Computed values

Ag2SnS2Se (space group #36) by hybrid DFT (HSE06) => calculated smallest direct gap 1.136 eV
DyAgAu4 (space group I-4m2) by hybrid DFT (HSE06) => density of electronic states g(E) within roughly 0.4 eV on either side of the Fermi level 0.693 states/eV per atom, spin polarization around the Fermi energy -44.96 %, max. atomic spin moment ms 4.421 μ_B
Cd3Zn2Se2Te3 (space group #44) by r2SCAN+rVV10 => cell volume per atom 29 Å3/atom
Mo3VSe7Te (space group Cm), sheet, 2 layers by HSEsol => calculated VBM–CBM gap 0.0 eV